Simulation summary

Cu4LaSb3O4S2Se2 in I4mm by HSE06 → mixing enthalpy with respect to P4mm Cu2Sb2O2SSe and P4mm Cu2La2O2SSe -30.13 meV per atom
LaCu2SbO2SSe in Imm2 by vdW-DF-cx (remark: doubtful: it includes the strain energy of another functional's geometry) → mixing enthalpy with respect to P4mm Cu2Sb2O2SSe and P4mm Cu2La2O2SSe -11.83 meV per atom